Calculated properties

At the DFT (r2SCAN) level, CuAl2AsS2 (I-4m2) shows an E_form of -0.83 eV per atom.
According to PET-OMat-S (machine-learned potential), LaCu2Ga3 (No. 191) has an E_form of -0.43 eV per atom.
At the RPA@PBEsol level, Co3Si (No. 225) (remark: doubtful: it includes the strain energy of another functional's geometry) shows an E_form of -0.20 eV per atom.
At the DFT (PBEsol) level, Mo6As5P (P-62m) shows an E_form of -0.36 eV per atom.
At the DFT (LDA) level, CuGaCl4 (No. 82) (remark: doubtful: it relaxed to a cell whose proportions differ from the given one's by over 8%) shows an E_form of -1.07 eV per atom.
At the SCAN+rVV10 level, Pb3CdSe3Te (No. 160) (remark: doubtful: it includes the strain energy of another functional's geometry) shows an E_form of -0.50 eV per atom.
At the BEEF-vdW level, ordered CdS0.25Se0.5Te0.25 (No. 160) shows an E_form of -0.57 eV per atom.
At the DFT (r2SCAN) level, GaAl3N2Sb2 (P3m1) shows an E_form of -0.28 eV per atom.